Simulation summary

Crystal	Case	Method	Remark	Log10 of the prefactor of the reaction from the adsorbed state in s⁻¹ (250 °C)
amorphous HfO2 with 6.7 OH per nm²	reaction GaCl3 → GaCl2* + Cl* at a full inhibitor layer of (dimethylamino)trimethylsilane (bound by SiMe3(NMe2) + H* → SiC3H9* + C2H7N; 2.5 per nm²), less one molecule per cell,, 1.19 nm² cell, gas at 10 Pa	transition-state theory on r2SCAN+rVV10	not checked against measurements; from a constrained structure, not a true saddle; one patch of a glass that a learned potential made; with estimated vibrations	13.1